compound & space group & theory & remark & E$_{form}$ [eV per atom] \\
\hline
Hf$_{2}$N$_{2}$S & P6$_{3}$/mmc, no. 194 & DFT (PBE) & doubtful: it includes the strain energy of another functional's geometry & -1.76 \\
TaMoCSi & R3m & PET-MAD-S 1.6 (machine-learned potential) & - & -0.30 \\